Simulation summary

Task: estimate the r²SCAN on r²SCAN+rVV10 geometries result for an O atom (bonded to C and Ta; one of 5 alike) of gaseous pentamethoxotantalum (Ta(OMe)5) (isolated molecule).
Answer: atoms-in-molecules (AIM) charge on O in the ground state -1.18 e, Bader charge of O with the core hole (hole charge included) -0.68 e and max–min spread in initial-state O 1s chemical shifts among like atoms 0.36 eV

Q: What does RPBE//r²SCAN+rVV10 give for the reaction SiMe2(nOct)(NMe2) → SiMe2(nOct)* + NMe2* (SiMe2(nOct)(NMe2) = (dimethylamino)dimethyl(octyl)silane) on Cu (111), bare (1.48 nm² cell) (remark: not checked against measurements)?
A: The ΔE, separated reactants → adsorbed products is 2.24 eV.

Q: What does rev-vdW-DF2 give for HCl adsorbate on the clean (110) surface of tungsten (coverage 0.88 per nm², intact) (remark: at best metastable, as a reacted form is lower in r2SCAN+rVV10)?
A: The shortest bond length between an Cl atom of the adsorbate and an W atom of the surface is 2.69 Å.

Task: estimate the r²SCAN+rVV10 result for TiCl4 on clean Ta-terminated θ-TaN(0001) (coverage 1.12 per nm², intact) (remark: partly dissociated, with a bond stretched by over 18%; the surface is metastable, as it has a lower form; at best metastable, as a reacted form is lower in r2SCAN+rVV10).
Answer: shortest bond length between an Ti atom of the adsorbate and an Ta atom of the surface 2.65 Å, shortest bond length between an Cl atom of the adsorbate and an Ta atom of the surface 2.53 Å and largest Ti-Cl bond length change upon adsorption 0.402 Å